Simulation summary

Within r²SCAN+rVV10, Cs3YSb2 in Ibam is found to have a conduction-band effective mass of 0.56 m_0. SrAu₂Sn₂ in No. 139 was studied in DFT (r2SCAN), where its imaginary dielectric function ε2 (interband only) at 0.5 eV equals 36, its imaginary dielectric function ε2 (interband only) at 0.75 eV equals 20, its imaginary dielectric function ε2 (interband only) at 1 eV equals 10, its imaginary dielectric function ε2 (interband only) at 1.25 eV equals 8.1, its imaginary dielectric function ε2 (interband only) at 1.5 eV equals 11 and its imaginary dielectric function ε2 (interband only) at 2 eV equals 22.